Simulation summary

Calculations on Au7In2Ga2 (C2/m) (-0.5% biaxial strain in the (001) plane) with PET-OMAD-S (machine-learned potential) yield a volume of 19.2 Å^3/atom.